Simulation summary

La₄RuZn₂ (C2/m, No. 12), Ni_Ru, 1 in 4
functional: BEEF-vdW
density of states within about 0.4 eV of the Fermi energy: 0.985 states/eV per atom

(100)-oriented ScGaAl surface (Pnma, No. 62), 9.9 Å film
functional: BEEF-vdW
density of states within about 0.2 eV of the Fermi energy: 0.795 states/eV per atom

Ga₃PAs₂, slab model of the (010) surface, about 10 Å thick ({10-10} on the underlying hexagonal axes), with Sb for the outermost As
functional: PBEsol
valence band maximum below the vacuum level: 3.96 eV

Rb₂TeO₂F₄, slab model of the (110) surface, about 10 Å thick ({10-10} on the underlying hexagonal axes), with Cs for the outermost Rb
functional: HISS
calculated energy gap: 6.08 eV

(110)-oriented Co₄NiAl₅ surface (P4/mmm, No. 123), 4.0 Å film
functional: HSEsol
remark: doubtful: it includes the strain energy of another functional's geometry
γ_surf: 2.62 J/m^2

In₃Bi₃Se₃S₅ (P1, No. 1)
functional: LDA
remark: doubtful: it includes the strain energy of another functional's geometry
mixing energy relative to In₃Bi₃Se₈ and In₃Bi₃S₈ in the R3̄m structure: 3.282 meV atom⁻¹

Ti3Se4 (P63/m), Zr substituting for Ti, 1 in 12
functional: PBEsol
remark: doubtful: the average over energy may be far from the value at the Fermi level itself, and can even change the other way
density of states within about 0.4 eV of the Fermi energy: 0.554 states/eV per atom

(100)-oriented BaCaLa surface (P4/nmm, No. 129), 3.9 Å film
functional: PBEsol
remark: doubtful: a label or description may not fit the structure that was computed
γ_surf: 0.53 J/m^2

Mn₂CoNi₃Au₂N (Fmm2, No. 42)
functional: PBEsol
net magnetic moment μ: 0.92 μ_B/atom

monoclinic fergusonite lutetium niobate, Ca_Lu, 1 in 4
functional: PBEsol
remark: doubtful: the moment doesn't fit the electron count, so bands are partly filled on this k-mesh
total spin magnetic moment of the cell: 0.549 μB
largest single-site spin moment (m_max): 0.042 μB

(112̄0)-oriented HfTaVC₂ surface (R3m, No. 160), 4.7 Å film
functional: r2SCAN
mean NN distance: 2.037 Å
height difference between the highest and lowest nuclei in the film: 3.181 Å
minimum atomic pair distance r_min: 1.947 Å

(101̄0)-oriented Ga₅AlN₃As₃ surface (P31m, No. 157), 5.3 Å film
functional: HISS
remark: doubtful: this k-mesh is coarse for a metal
valence band maximum below the vacuum level: 5.72 eV

ordered ZnZr₀.₅Ti₀.₅SnO₅ (Cm, No. 8)
functional: rigid-ion Morse (force field)
Voigt–Reuss–Hill shear modulus: 72.37 GPa
Young's modulus (Voigt–Reuss–Hill average): 187.5 GPa
largest normal-mode wavenumber at the simulation cell's Brillouin-zone center: 1021 cm⁻¹
mixing energy relative to Zn₂ZrTi₃O₁₀ and Zn₂ZrSn₃O₁₀ in the Cm structure: 4.582 meV atom⁻¹
Poisson's ratio (Hill): 0.295
polycrystalline P-wave velocity: 6.782 km/s

(010)-oriented Sc₃NO₃ surface (P2₁/m, No. 11), 6.3 Å film
functional: MACE-MPA-0 (machine-learned potential)
γ_surf: 1.67 J/m^2

(110)-oriented TaMo₁₀ surface (C2/m, No. 12), 4.1 Å film
functional: r2SCAN
workfunction: 4.04 eV

Rb₂PdO₂ (Cmc2₁, No. 36)
functional: r²SCAN-L
calculated minimum direct band gap: 1.366 eV